Calculations on In4Ta3NbO16 in C2 with DFT (r2SCAN) yield an enthalpy of mixing ΔH_mix from the C2 end members InTaO4 and InNbO4 of -0.450 meV per atom.